DFT results

1. monoclinic HfO2 (P21/c), interstitial O, net spin 0 μB at charge 0 and 1 μB at charge -1: HSE06 (remark: a lower electronic state was found; one charge is never the lowest (negative U); the carrier changes its orbital on the way; one vibration describes it poorly; from an extrapolated curve; such barriers missed their lab check, and real ones can be far lower) ΔEb for electron capture, q = 0 (classical, from potential energy curves along the configuration coordinate) 0.11 eV, activation barrier for capture of an electron at charge 0, Marcus model 0.03 eV
2. ZrGa2-type TiAl₂, r2SCAN structure, axes a < c < b: HSE06 + Boltzmann transport with a constant mean free path (remark: not checked against measurements) transverse Lorentz-force magnetoresistance Δρ/ρ (mean over three axes, B × MFP = 100 T nm) 2.3 %, transverse Lorentz-force magnetoresistance Δρ/ρ (mean over three axes, B × MFP = 1000 T nm) 48 %, ordinary (orbital) longitudinal magnetoresistance averaged over three axes at a field–mean-free-path product of 100 T nm 1.1 %, ordinary (orbital) longitudinal magnetoresistance averaged over three axes at a field–mean-free-path product of 1000 T nm 16 %
3. an isolated pair of neutral F and Ta atoms, lowest electronic state found, spin-unrestricted: scalar-relativistic r2SCAN ⟨S²⟩(R = 1.1 Å) 1.01, ⟨S²⟩(R = 1.2 Å) 1.01, ⟨S²⟩(R = 1.3 Å) 1.01, ⟨S²⟩(R = 1.4 Å) 1.01, ⟨S²⟩(R = 1.5 Å) 1.01
4. interstitial O in amorphous In-Zn oxide (In:Zn = 5:1), charge -1, with O bonded to In at 2.14 Å, In at 2.25 Å, In at 2.26 Å: r2SCAN (remark: a learned potential made the glass) Bader charge of that O -0.99 e
5. bare α-quartz SiO2(0001), closed by siloxane bridges, band of the symmetric C-H stretch of CH3 bonded to C (4 modes per cell) at the reacting site after the step Hf(NEtMe)4 → Hf(NEtMe)3* + NEtMe*, 1.4 nm² cell: r2SCAN+rVV10 (remark: not checked against measurements; the product may have lower forms) integrated IR absorption intensity per cell, polarised along the surface normal 42 km/mol
6. non-crystalline InGaZnO₄ formed by cooling at 270 kelvin per picosecond, Zn atom (neighbours O at 2.01, 2.01, 2.06 and 2.06 Å; H at 2.02 Å; nearest metal Ga at 2.83 Å; 1.8 Å from the defect) at an O vacancy holding one H (charge 0; as H on metal; the missing O was bonded to 2 In, 1 Ga and 1 Zn; nearest metals Ga at 1.8 Å, Zn at 1.8 Å, In at 2.3 Å, In at 3.5 Å and In at 3.6 Å): HSE06 on r2SCAN geometries (remark: a learned potential made the glass; this form is never the stable one in HSE06) integrated s spin density within the atom's PAW sphere 0.001 electrons, p spin population ρp inside the atom's PAW sphere 0.001 electrons, net spin of d character in the atom's projector augmented-wave sphere 0.003 electrons
7. 4H-SiC (P6₃mc), substitutional Co impurity at the Si site, on the hexagonal site of Si, net spin 4 μB at charge -1 and 3 μB at charge -2: HISS (remark: the spin is unsure; from an extrapolated curve; such barriers missed their lab check, and real ones can be far lower) classical barrier for hole capture at charge state -2 (configuration-coordinate diagram) 2.32 eV
8. extra Ca atom in hydrogenated amorphous silicon carbide (SiC:H) with 42% H, charge 0, mean over cells' lowest sites: HSE06 on r2SCAN geometries (remark: not checked against measurements; the glass is a bond-switching model; the glass settled further in some cells) incorporation energy relative to an isolated Ca atom -1.57 eV
9. amorphous In-Ga-Zn-O (In:Ga:Zn = 1:3:6), O atom (bonded to 4 Zn; 3.58 Å from the defect) at interstitial H (charge -1; as a hydroxyl; nearest metals Ga at 2.4 Å, Zn at 2.5 Å, Zn at 2.6 Å, Zn at 2.7 Å and Ga at 2.9 Å): r2SCAN (remark: not checked against measurements; a learned potential made the glass; metals trap two of the electrons, and in HSE06 such forms are almost never as stable as charge +1; includes a lasting rearrangement of the glass; without the cell's charged background, about 0.2 eV higher per unit of positive charge; with the core hole its sign may differ) initial-state O 1s core-level shift (CLS) from the mean O binding energy in the defect-free film 0.06 eV, initial-state oxygen 1s core-electron binding energy minus that of the same atom without the defect -0.10 eV
10. Ni adatom defect on a suspended 1T-HfSe₂ monolayer: HSE06 highest accessible stable charge state q 1 e, lowest thermodynamically stable charge state 0.00 e
11. the reaction NH3* + O* → NH2* + OH* on Rh(211): harmonic transition-state theory on r2SCAN+rVV10//rev-vdW-DF2 (remark: the same calculation in rev-vdW-DF2 missed its lab check on barriers; a lower minimum lies just before the saddle; the slab's lower magnetic state isn't used) base-10 logarithm of the per-site forward rate constant in s⁻¹ at 200 °C and unit coverages 5.2, base-10 logarithm of the per-site forward rate constant in s⁻¹ at 300 °C and unit coverages 6.4, base-10 logarithm of the per-site forward rate constant in s⁻¹ at 400 °C and unit coverages 7.2
12. gas-phase dissociative ionization e⁻ + AlCl2(OtBu) → AlCl(OtBu)⁺ (rearranged) + Cl + 2 e⁻: PBE0-D3(BJ)//ωB97X-D3(BJ) (remark: not checked against measurements) thermochemical threshold Eth(0 K) 11.89 eV
13. decomposition of surface-bound Si₃H₈ to surface-bound SiH₃SiH₂ and SiH₃ on silicon-terminated C54-TiSi₂(111): harmonic transition-state theory on RPBE//rev-vdW-DF2 (remark: an earlier saddle may be higher; it probably has a faster way to split; the reactant is unbound in this method, so this means little) lg(k_fwd/s⁻¹) at 200 °C 9.1, lg(k_fwd/s⁻¹) at 300 °C 9.7, lg(k_fwd/s⁻¹) at 400 °C 10.1
14. the reaction Hf(N(CH3)2)2* + H* → Hf(N(CH3)2)* + HN(CH3)2* on Si-terminated HfSi(210) (axes b < c < a): r2SCAN+rVV10//rev-vdW-DF2 (remark: this method puts whole depositions too far uphill) ΔrE for separately adsorbed species 0.73 eV
15. Ru(0001)-(1×1)-H with H in all fcc hollows, C atom (bonded to 2 H and 2 C; one of 2 alike) of intact adsorbed 3-hexyne, coverage 0.99 per nm²: PBEsol ΔSCF on r2SCAN+rVV10 geometries (remark: not checked against measurements; at best metastable, as a reacted form is lower; a bond of the surface opens) core-level C 1s binding-energy shift (relative to C bonded to 2 H and 2 C in gaseous hexyne, after adding the adsorbate-free surface's work function) -1.74 eV
16. the gas-phase ion-pair formation e⁻ + B(NH3) → B⁻ + NH3⁺ + e⁻: CCSD(T)//ωB97X-D3(BJ) (remark: not checked against measurements; the neutral has a lower form) thermochemical threshold Eth(0 K) 10.36 eV
17. gas-phase dissociative ionization e⁻ + GeMe2(vinyl) → GeMe2⁺ + C2H3 + 2 e⁻: ωB97M-V//ωB97X-D3(BJ) (remark: not checked against measurements) thermochemical threshold Eth(0 K) 10.24 eV
18. partially Cl-substituted Si(100)-(2×1) with one OH and one H per dimer and all OH on the same side of the row, 2.5 OH nm⁻² exchanged for Cl, 1.18 nm² cell: RPBE//r2SCAN+rVV10 (remark: r2SCAN+rVV10 missed its lab check on level shifts) E_vac(modified) − E_vac(unmodified), each relative to the potential deep in the slab 0.74 eV
19. V_O–S complex near the a-SiO₂/a-InGaZnO₄ interface, 0.8 Å into the amorphous InGaZnO4 from interface 1: HSE06 (remark: one site in one model; not checked against measurements) energy required to remove the S atom to a free neutral atom at fixed defect charge +1 3.62 eV, energy required to remove the S atom to a free neutral atom at fixed defect charge 0 4.90 eV
20. AlHCp adsorbed on Al/Ni-terminated NiAl(110): rev-vdW-DF2 (remark: this method missed its lab check; some starts fell apart, so it may be short-lived) E_f [reference phases: Al(s), CH₄(g), H₂(g)] 4.68 eV
21. the gas-phase reaction Ir(MeCp)(cod) → Ir(cod) + MeCp, cod: 1,5-cyclooctadiene: a collision-limit estimate on r2SCAN-D4//PBE0-D3(BJ) with Lindemann falloff (remark: not checked against measurements) decadic logarithm of the maximum rate coefficient in s⁻¹ at 300 °C in 100 Pa of N₂ -19.3
22. gaseous bis(trimethylsilyl)selenium (Se(SiMe3)2), Si atom (bonded to 3 C and Se; one of 2 alike), isolated molecule: r2SCAN ΔSCF on r2SCAN+rVV10 geometries (remark: its lab check passed, but lacked some of these elements) Si 2p3/2 CEBE (vs. vacuum, calibrated to one measured line) 106.04 eV, ΔBE(Si 2p3/2) vs. gas-phase SiH₄ (reference Si bonded to 4 H) -1.06 eV, Si 2p3/2 XPS shift due to initial-state effects, relative to Si with 4 bonded H neighbors in SiH₄ vapor -0.03 eV, final-state contribution to the Si 2p3/2 core-level shift relative to Si bonded to 4 H in gas-phase SiH₄ -1.03 eV
23. intermediate in the aqueous cleavage of the Si-O bond of Si(CH2SiH3)(OH)2-OSiH3 (a cluster model of a low-k film or a silane's monolayer) by acid hydrolysis with H3O⁺, 3 further explicit waters, etchant at 1 mol/L, associative path; at this point: adduct: ωB97M-V/SMD//B3LYP-D4 Si-O WBO (bond to leaving group) 0.36, IAO partial charge of the central Si 1.78 e, IAO charge q(O) of the leaving atom -0.84 e
24. WSi₂ (I4/mmm), substitutional Ru impurity at the W site, rich limits set by the pure elements or spontaneous vacancies, ignoring other compounds: optB86b-vdW on r2SCAN geometries (remark: not checked against measurements; may not be converged with the cell's size) heat of solution of bulk ruthenium at the W-rich limit 0.42 eV, heat of solution of bulk ruthenium at the Si-rich limit -0.50 eV